DFT results

| Formula | Space group | System | Functional | Remark | Result |
|---|---|---|---|---|---|
| YScNb2O8 | P2 | - | DFT-PBE | - | mh* (harmonic average over directions) 2.422 mₑ |
| PtSnS4 | P2/m, #10 | - | r2SCAN+rVV10+SOC | - | mh* (harmonic average over directions) 0.517 mₑ |
| 2H-MoTe2 | P6_3/mmc, #194 | - | DFT (LDA) | doubtful | mh* (harmonic average over directions) 1.462 mₑ |
| ZrHf3Ba4S12 | P-1, #2 | - | DFT-r2SCAN | doubtful | mh* (harmonic average over directions) 0.411 mₑ |
| NaBi4O6I | P6/mmm | - | DFT-PBE | doubtful | mh* (harmonic average over directions) 1.481 mₑ |
| Bi2Sb4Se3Te6 | C2/m, #12 | nanosheet, 1-layer-thick film | PBEsol+D3(BJ) | - | mh* (harmonic average over directions) 0.523 mₑ |
| Zn8Se2Te5S | Pm, #6 | - | DFT-PBE | - | mh* (harmonic average over directions) 0.193 mₑ; E_mix (ref. Zn4SeTe3 and Zn4SeS3, both R3m) 18.53 meV per atom |
| α-MgSO4 | - | - | DFT-r2SCAN | - | mh* (harmonic average over directions) 2.587 mₑ |
| 1T-HfS2 | P-3m1 | sheet, 2 layers | PBE+D3(BJ) | - | mh* (harmonic average over directions) 0.260 mₑ |
| Hf3SSe5 | R3, #146 | nanosheet, 1-layer-thick film | optB88-vdW | - | mh* (harmonic average over directions) 0.205 mₑ |
| ZrCaO3 | I4/mcm, #140 | - | DFT-PBEsol | doubtful | mh* (harmonic average over directions) 0.818 mₑ |
| Na3BSe3 | C2/c, #15 | - | DFT-r2SCAN | - | mh* (harmonic average over directions) 1.502 mₑ |
| BiSbSeTe2 | R3m, #160 | nanosheet, 1-layer-thick film | PBE+D3(BJ) | - | mh* (harmonic average over directions) 0.286 mₑ |
| TiZrHfGeO8 | P2, #3 | - | DFT-r2SCAN | doubtful | mh* (harmonic average over directions) 2.253 mₑ |
| Sn3Rb2CsI9 | P-3m1, #164 | - | PBE+D3 | - | mh* (harmonic average over directions) 0.046 mₑ |
| AlGaNP | Pmc2_1, #26 | - | DFT-PBEsol | - | mh* (harmonic average over directions) 0.397 mₑ; Voigt–Reuss–Hill shear modulus 66.82 GPa; modulus of elasticity (Hill average) 170.3 GPa; Poisson's ratio νH in the Hill approximation 0.274; Vickers hardness (empirical model) 10.09 GPa; longitudinal sound speed in the polycrystalline material 7.398 km s⁻¹ |
| ordered WS1.5Se0.5 | Pm, #6 | nanosheet, 2-layer-thick film | rev-vdW-DF2 | - | mh* (harmonic average over directions) 1.119 mₑ |
| In2TeSe | R3m | sheet, 3 layers | PBE+D3(BJ) | - | mh* (harmonic average over directions) 1.085 mₑ |
| Cd3ZnSSeTe2 | Pmm2, #25 | - | DFT-PBE | - | mh* (harmonic average over directions) 0.147 mₑ; Voigt–Reuss–Hill shear modulus 16.31 GPa; modulus of elasticity (Hill average) 43.49 GPa; highest Γ-point phonon frequency of the simulation cell 248.5 cm-1; E_mix (ref. Cd4SSeTe2 and Zn4SSeTe2, both Pmm2) 6.466 meV per atom; Poisson's ratio νH in the Hill approximation 0.334 |
| Pb3BaS2O10 | Cm, #8 | - | DFT-PBEsol | - | mh* (harmonic average over directions) 2.486 mₑ |
| HgMg5SSe5 | Cm, #8 | - | GLLB-SC | doubtful | mh* (harmonic average over directions) 0.940 mₑ |
| AgInI2 | I4/mcm | - | DFT (LDA) | - | mh* (harmonic average over directions) 0.353 mₑ |
| ordered Zn0.125Cd0.875Te | P3m1, #156 | - | DFT-PBE | - | mh* (harmonic average over directions) 0.201 mₑ |
| Sr2HfTiO6 | I4/m | - | DFT-PBEsol | doubtful | mh* (harmonic average over directions) 1.843 mₑ |
| SnSSe | C2/m, #12 | - | GLLB-SC | - | mh* (harmonic average over directions) 0.766 mₑ |
| HfPtS2Se2 | Pm | - | DFT-r2SCAN | - | mh* (harmonic average over directions) 0.812 mₑ |
| Al5InP2As3Sb | Cm | - | DFT-PBE | doubtful | mh* (harmonic average over directions) 0.235 mₑ |
| Ge4NF4Cl | Cm, #8 | - | DFT (LDA) | doubtful | mh* (harmonic average over directions) 1.537 mₑ |
| Sb2Se3 | Pnma, #62 | nanosheet, 2-layer-thick film | DFT (LDA) | - | mh* (harmonic average over directions) 0.684 mₑ |
| NbTaLa2O8 | P2, #3 | - | TPSS | - | mh* (harmonic average over directions) 1.899 mₑ |
| V2ScCs3O8 | P-3m1, #164 | - | DFT-PBE | doubtful | mh* (harmonic average over directions) 3.229 mₑ |
| Al2ScYO6 | R3, #146 | - | r2SCAN+rVV10 | doubtful | mh* (harmonic average over directions) 1.316 mₑ |